Simulation summary

At the HSE06 level, K2GeBr6 (I4/m) (remark: doubtful) shows a mh* (harmonic average over directions) of 1.468 m_0.

According to r2SCAN, MgPb4S4Se (R3m) has a mh* (harmonic average over directions) of 0.185 m_0.